clean β2(2×4) reconstruction of GaAs(001), reaction AsH3(g) → AsH2* + H* (dissociative adsorption; AsH2 goes to the Ga atom and H to the As atom) at a threefold atom at the trench's edge and the dimer atom that it bears (bare Ga and bare As), lateral cell area of 2.55 nm²
functional: r2SCAN+rVV10
length of the new As-Ga bond in the product: 2.43 Å
length of the new H-As bond in the product: 1.51 Å